Ti2CoNiSi2 [Pmn21], (100) surface, 3.7 Å film; PET-OMat-S (machine-learned potential); surface energy per unit area 2.2 J m-2
hexagonal Ge3O9Sb2 [P63/m, #176], 2D sheet, 2 ML; LDA; IP 5.7 eV
LiAgF2 [Pmn21]; HSE06@PBE; calculated smallest direct gap 3.401 eV
dhcp Co(0001) surface, 6.0 Å thick film; LDA; electronic DOS in a window of about ±0.2 eV centered on the Fermi energy 1.235 states/eV per atom; DOS spin polarization near E_F -68.63 %; maximum spin magnetic moment on a single atom 1.652 μ_B
KH2N [P42/ncm], (100) surface, 7.4 Å film; PBEsol+D3; conduction band minimum below the vacuum level 0.8 eV
monoclinic ordered Mg0.875Zn0.125S0.75Se0.125Te0.125 [Cm, #8]; SevenNet-l3i5+D3(BJ) (machine-learned potential); transverse acoustic velocity v_T in polycrystalline form 2.394 km/s; elastic Debye temperature θ_D 280.6 K
orthorhombic CoGe6Ir2Mn3 [Cmmm, #65]; LDA; electronic DOS in a window of about ±0.4 eV centered on the Fermi energy 0.629 states/eV per atom; DOS spin polarization near E_F 1.53 %; maximum spin magnetic moment on a single atom 1.737 μ_B
monoclinic NbS5Se3W3 [Pm, #6]; GFN1-xTB (tight binding) (remark: doubtful: it relaxed to a cell whose proportions differ from the given one's by over 8%); electronic DOS in a window of about ±0.4 eV centered on the Fermi energy 0.419 states/eV per atom; ΔE_mix vs. Pm NbW3Se8 and Pm NbW3S8 -31.01 meV/atom
IPZn2, 2D sheet; HSE06@PBE; calculated E_gap 2.2 eV
Bi2Sb2S3Te3 [Cm]; r2SCAN; average electron effective mass 0.15 m_0
tetragonal GeSiW(110) surface [I4mm, #107], 4.6 Å thick film; LDA; electronic DOS in a window of about ±0.2 eV centered on the Fermi energy 0.897 states/eV per atom
PbGeSSe [Pmn21], (110) surface, 7.6 Å film; HSE06@PBE; calculated E_gap 1.1 eV
hexagonal HfN2W(11-20) surface [P-6m2, #187], 4.4 Å thick film; PBEsol; WF 3.5 eV
fcc Cu(111) surface, 16.8 Å thick film; PBE+D3 (remark: doubtful: it includes the strain energy of another functional's geometry); surface energy per unit area 2.1 J m-2 [experimental value: Cu (Fm-3m): mean surface energy 1.65 J/m²]
LaSiGeNbO8 [I-4m2]; PBE (remark: doubtful: it includes the strain energy of another functional's geometry); ΔE_mix vs. I-4m2 LaSi2NbO8 and I-4m2 LaGe2NbO8 -8.745 meV/atom
monoclinic ordered In0.5Ga0.5AlO3 [Cm, #8]; PBEsol; calculated largest eigenvalue gap in the neighborhood of the Fermi level 2.574 eV; calculated ε(lowest unoccupied) − ε(highest occupied) 2.574 eV
orthorhombic ordered Sn0.5Si0.25Ge0.25O2 [Imm2, #44]; MACE-MPA-0 (machine-learned potential) (remark: doubtful: the cell and its end members may not have kept one structure); ΔE_mix vs. I41md SnGeO4 and I41md SnSiO4 1.763 meV/atom
Cd3SSeTe [Cm]; HSE06@PBE; calculated E_gap 1.3 eV
Ga4Al2P3As3 [Cm]; PBE; mean atomic volume 22 A^3/atom
GaAl2P3 [P3m1], (11-20) surface, 5.8 Å film; PBEsol; conduction band minimum below the vacuum level 5.1 eV
tetragonal Al3As2Bi(100) surface [I-4m2, #119], 10.4 Å thick film; PBE (remark: doubtful: it includes the strain energy of another functional's geometry); surface energy per unit area 0.5 J m-2
trigonal CHf2N(10-10) surface [P-3m1, #164], 5.4 Å thick film; LDA; average nearest-neighbor distance 2.170 Å; separation of the film's two opposite outermost atomic planes 4.083 Å; closest atom–atom distance 2.148 Å
rhombohedral BN2Sb(11-20) surface [R3m, #160], 8.6 Å thick film; PBEsol (remark: doubtful: the cells may differ in a second way, such as a distortion that only some of them made, so their differences needn't come from the stated change); surface energy per unit area -2.8 J m-2
cubic Bi2K [Fd-3m, #227], Bi_i×, 24-atom supercell; PBEsol (remark: doubtful: the k-mesh, or the interpolation on it, may be too coarse); electronic DOS in a window of about ±0.4 eV centered on the Fermi energy 0.395 states/eV per atom